pristine α-Al$_2$O$_3$(0001), surface Al atom (bonded to 3 O, and to F of the adsorbate; 0.3 Å above the adsorbate-free surface's top heavy atom) beside intact adsorbed XeF2, coverage 0.73 × 10¹⁴ cm⁻² | PBEsol ΔSCF on r2SCAN+rVV10 geometries (remark: its lab check passed, but had no case like this; at best metastable, as a reacted form is lower) | aluminum 2p3/2 core-electron binding energy shift (ΔCEBE) from the same level in the substrate -0.04 eV